TASK predicts that a Ga vacancy near the Si3N4 interface on both polar faces of Al0.25Ga0.75N (0.7 Å into the Al0.25Ga0.75N from interface 1, the metal face, (0001), of Al0.25Ga0.75N against Si3N4, at a site bonded to 4 N) (remark: one site in one model; shallow levels aren't counted; includes a wider rearrangement of the stack) has a stable charge state q at E_F = E_V (Al0.25Ga0.75N) of 3 e and a thermodynamically stable charge state at E_F = E_CBM in Al0.25Ga0.75N of -3 e.
HISS gives an N vacancy with added 2 F near the interface of Al2O3 on Al0.25Ga0.75N(0001) (1.5 Å into the Al0.25Ga0.75N from interface 1, the Ga face, (0001), of Al0.25Ga0.75N against Al2O3) (remark: one site in one model; shallow levels aren't counted; includes a wider rearrangement of the stack) a stable charge state q at E_F = E_V (Al0.25Ga0.75N) of 1 e and a thermodynamically stable charge state at E_F = E_CBM in Al0.25Ga0.75N of -1 e.